First-principles data

RPBE//rev-vdW-DF2 gives SiH$_{3}$CH$_{3}$ adsorbed on Si-terminated PtSi(011) (axes b < a < c) precovered with 5.1 F per nm² (1.58 nm² of surface per periodic cell) (remark: the same calculation in rev-vdW-DF2 missed its lab check on clean surfaces; it may split as it lands; it binds differently on the clean surface) a coverage-induced change in adsorption energy from the clean surface (positive if weaker) of 0.15 eV.

rev-vdW-DF2 predicts that Cu(acac)2 adsorbed on Al-terminated θ-CuAl2(001) precovered with 16.4 H per nm² (1.83 nm² cell, acac: acetylacetonate) (remark: this method missed its lab check on clean surfaces; the surface itself rearranges; the layer rearranges into a higher form than its reference, and a lower one may exist; it may split as it lands; may include a further rebuilding of the surface; the clean surface was searched harder than the layer; it binds differently on the clean surface) has a coverage-induced change in adsorption energy from the clean surface (positive if weaker) of 0.44 eV.

optB88-vdW//rev-vdW-DF2 predicts that CH$_{3}$OH adsorbed on the Rh(111) surface with 1.3 preadsorbed acetylacetonate ligands per nm² (1.57 nm² cell, acac: acetylacetonate) (remark: the same calculation in rev-vdW-DF2 missed its lab check on clean surfaces; the clean surface's cell may differ in width) has a coverage-induced change in adsorption energy from the clean surface (positive if weaker) of -0.21 eV.

RPBE//rev-vdW-DF2 gives Si3H8 adsorbed on Si-terminated tetragonal MoSi2(112) precovered with 1.8 C6H6 per nm² (1.65 nm² cell) (remark: the same calculation in rev-vdW-DF2 missed its lab check on clean surfaces; the clean surface's cell may differ in width) a coverage-induced change in adsorption energy from the clean surface (positive if weaker) of 0.10 eV.

optB88-vdW//rev-vdW-DF2 predicts that Mo(N(CH$_{3}$)$_{2}$)4 adsorbed on the Mo(321) surface carrying 16.2 preadsorbed B atoms per nm² (1.67 nm² of surface per periodic cell) (remark: the same calculation in rev-vdW-DF2 missed its lab check on clean surfaces; includes a transfer of charge that depends on the cell, and is probably overstated; an adsorbed state may be short-lived; the clean surface was searched harder than the layer; it binds differently on the clean surface) has a coverage-induced change in adsorption energy from the clean surface (positive if weaker) of 2.56 eV.

rev-vdW-DF2 gives SiH$_{3}$Cl adsorption on the Ru/Si-terminated CsCl-type RuSi(110) surface bearing 13.4 O per nm² (0.97 nm² of surface per periodic cell) (remark: this method missed its lab check on clean surfaces; the surface itself rearranges; the layer rearranges into a lower form than its reference; it may split as it lands; an adsorbed state may be short-lived; the layer has a lower arrangement that the search missed; may include a further rebuilding of the surface; it binds differently on the clean surface) a coverage-induced change in adsorption energy from the clean surface (positive if weaker) of 1.34 eV.

optB88-vdW//rev-vdW-DF2 predicts that HCOOH on Ir(111) with 1.9 preadsorbed MeCp ligands per nm² (1.61 nm² of surface per periodic cell) (remark: the same calculation in rev-vdW-DF2 missed its lab check on clean surfaces; the clean surface's cell may differ in width) has a coverage-induced change in adsorption energy from the clean surface (positive if weaker) of 0.08 eV.

optB88-vdW//rev-vdW-DF2 predicts that SiCl$_{4}$ adsorbed on the Co/Si-terminated (100) surface of CoSi at an acetylacetonate precoverage of 2.6 nm⁻² (1.56 nm² cell, acac: acetylacetonate) (remark: the same calculation in rev-vdW-DF2 missed its lab check on clean surfaces; the clean surface's cell may differ in width; it binds differently on the clean surface) has a coverage-induced change in adsorption energy from the clean surface (positive if weaker) of 0.11 eV.

r2SCAN+rVV10//rev-vdW-DF2 gives CH2CH2OH adsorbed on Ru(0001) precovered with 1.3 dmpd per nm² (1.59 nm² cell, dmpd: 2,4-dimethylpentadienyl) (remark: the same calculation in rev-vdW-DF2 missed its lab check on clean surfaces; the clean surface's cell may differ in width) a coverage-induced change in adsorption energy from the clean surface (positive if weaker) of 0.24 eV.

r2SCAN+rVV10//rev-vdW-DF2 predicts that CH2C(CH2)N adsorbed on Ni/Si-terminated NiSi(111) precovered with 2.6 Ni per nm² (1.16 nm² cell) (remark: the same calculation in rev-vdW-DF2 missed its lab check on clean surfaces; the surface itself rearranges) has a coverage-induced change in adsorption energy from the clean surface (positive if weaker) of 0.95 eV.

optB88-vdW//rev-vdW-DF2 gives Ni(Me-amd)2 adsorbed on Al/Ni-terminated NiAl(110) precovered with 5.5 C2H5 per nm² (1.64 nm² cell, Me-amd: N,N'-dimethylacetamidinate) (remark: the same calculation in rev-vdW-DF2 missed its lab check on clean surfaces; the layer rearranges into a lower form than its reference; it binds differently on the clean surface) a coverage-induced change in adsorption energy from the clean surface (positive if weaker) of 2.41 eV.

rev-vdW-DF2 predicts that Al(C2H5)3 adsorbed on Al-terminated γ-TiAl(110) precovered with 17.5 Al per nm² (1.37 nm² of surface per periodic cell) (remark: this method missed its lab check on clean surfaces; an adsorbed state may be short-lived; it may split as it lands) has a coverage-induced change in adsorption energy from the clean surface (positive if weaker) of 0.05 eV.

rev-vdW-DF2 predicts that SiH$_{3}$ adsorbed on silicon-terminated RhSi(011) with the MnP structure (lattice axes b < a < c) and a precoverage of 15.2 Si per nm² (1.58 nm² of surface per periodic cell) (remark: this method missed its lab check on clean surfaces; an adsorbed state may be short-lived) has a coverage-induced change in adsorption energy from the clean surface (positive if weaker) of 0.40 eV.

RPBE//rev-vdW-DF2 predicts that SiH2Cl2 adsorbed on Si-terminated IrSi(011) (axes b < a < c) precovered with 2.5 CH2CHCH2 per nm² (1.57 nm² of surface per periodic cell) (remark: the same calculation in rev-vdW-DF2 missed its lab check on clean surfaces; an adsorbed state may be short-lived) has a coverage-induced change in adsorption energy from the clean surface (positive if weaker) of -0.01 eV.

rev-vdW-DF2 predicts that Co(iPr-amd)2 adsorbed on Si-terminated CoSi2(111) precovered with 4.0 CH3 per nm² (1.49 nm² cell, iPr-amd: N,N'-diisopropylacetamidinate) (remark: this method missed its lab check on clean surfaces; it binds differently on the clean surface) has a coverage-induced change in adsorption energy from the clean surface (positive if weaker) of 1.33 eV.

rev-vdW-DF2 gives AlH(CH3)2 adsorbed on Al-terminated Al3Ti(110) precovered with 17.1 Al per nm² (1.4 nm² cell) (remark: this method missed its lab check on clean surfaces; an adsorbed state may be short-lived) a coverage-induced change in adsorption energy from the clean surface (positive if weaker) of 0.30 eV.

optB88-vdW//rev-vdW-DF2 gives SiHCl3 adsorbed on Si-terminated C54-TiSi2(111) precovered with 3.7 N(CH3)2 per nm² (1.36 nm² cell) (remark: the same calculation in rev-vdW-DF2 missed its lab check on clean surfaces; a pose with a barely broken bond is lower; an adsorbed state may be short-lived) a coverage-induced change in adsorption energy from the clean surface (positive if weaker) of -0.05 eV.

rev-vdW-DF2 predicts that TaI5 adsorbed on Si-terminated TaSi2(10-12) precovered with 6.5 CH3 per nm² (1.53 nm² cell) (remark: this method missed its lab check on clean surfaces; the surface itself rearranges; an adsorbed state may be short-lived; the clean surface was searched harder than the layer; it binds differently on the clean surface) has a coverage-induced change in adsorption energy from the clean surface (positive if weaker) of 1.92 eV.

r2SCAN+rVV10//rev-vdW-DF2 predicts that NiCp(NO) adsorbed on Si-terminated NiSi2(111) precovered with 5.2 I per nm² (1.15 nm² cell) (remark: the same calculation in rev-vdW-DF2 missed its lab check on clean surfaces; an adsorbed state may be short-lived; it binds differently on the clean surface) has a coverage-induced change in adsorption energy from the clean surface (positive if weaker) of 0.88 eV.

r2SCAN+rVV10//rev-vdW-DF2 gives Al(CH3CH(CH2)CH3)3 adsorbed on Al-terminated RuAl(100) precovered with 6.2 CO per nm² (1.61 nm² of surface per periodic cell) (remark: the same calculation in rev-vdW-DF2 missed its lab check on clean surfaces; the layer rearranges into a higher form than its reference, and a lower one may exist; an adsorbed state may be short-lived; it binds differently on the clean surface) a coverage-induced change in adsorption energy from the clean surface (positive if weaker) of 0.01 eV.

optB88-vdW//rev-vdW-DF2 gives Al(CH$_{3}$)$_{2}$ adsorbed on the mixed aluminum/iridium-terminated (110) face of IrAl already covered with 9.8 fluorine atoms per square nanometer (1.02 nm² of surface per periodic cell) (remark: the same calculation in rev-vdW-DF2 missed its lab check on clean surfaces; the surface itself rearranges; an adsorbed state may be short-lived; the layer has a lower arrangement that the search missed; the search may have missed a lower arrangement of the layer; may include a further rebuilding of the surface; it binds differently on the clean surface) a coverage-induced change in adsorption energy from the clean surface (positive if weaker) of -1.23 eV.

rev-vdW-DF2 gives NbF5 adsorbed on Si-terminated NbSi2(10-12) precovered with 3.3 N(CH3)2 per nm² (1.53 nm² cell) (remark: this method missed its lab check on clean surfaces; the surface itself rearranges; an adsorbed state may be short-lived; a ligand has nearly left the adsorbed molecule; the search may have missed a lower arrangement of the layer) a coverage-induced change in adsorption energy from the clean surface (positive if weaker) of -0.18 eV.

optB88-vdW//rev-vdW-DF2 predicts that Ni(cyclo[CCHCHCHCH])(NO) adsorbed on Ni-terminated δ-Ni2Si(100) (axes b < a < c) precovered with 15.3 Si per nm² (1.05 nm² cell) (remark: the same calculation in rev-vdW-DF2 missed its lab check on clean surfaces; the surface itself rearranges; an adsorbed state may be short-lived; an adsorbate's ring lies on the surface, and has nearly left its metal; it binds differently on the clean surface) has a coverage-induced change in adsorption energy from the clean surface (positive if weaker) of -1.01 eV.

r2SCAN+rVV10//rev-vdW-DF2 predicts that the Co(CO) adsorbate on the CoAl(110) slab with mixed Al–Co termination and a pre-existing adlayer of 6.6 CO units per nm² (0.91 nm² of surface per periodic cell) (remark: the same calculation in rev-vdW-DF2 missed its lab check on clean surfaces; the energy of spin polarization is rev-vdW-DF2's; the slab's lower magnetic state isn't used) has a coverage-induced change in adsorption energy from the clean surface (positive if weaker) of 0.55 eV.

rev-vdW-DF2 gives SiH$_{3}$SiHSiH$_{3}$ adsorbed on the Si-terminated Mo$_{3}$Si(110) surface precovered with 8.9 Si atoms/nm² (1.35 nm² of surface per periodic cell) (remark: this method missed its lab check on clean surfaces; an adsorbate has partly split) a coverage-induced change in adsorption energy from the clean surface (positive if weaker) of 1.10 eV.

optB88-vdW//rev-vdW-DF2 predicts that Al(C$_{2}$H$_{5}$)$_{3}$ on Al-terminated Al$_{3}$Ta(110) with 7.2 preadsorbed CH$_{3}$ per nm² (1.4 nm² of surface per periodic cell) (remark: the same calculation in rev-vdW-DF2 missed its lab check on clean surfaces; it may split as it lands; an adsorbed state may be short-lived; the layer has a lower arrangement that the search missed; it binds differently on the clean surface) has a coverage-induced change in adsorption energy from the clean surface (positive if weaker) of 0.55 eV.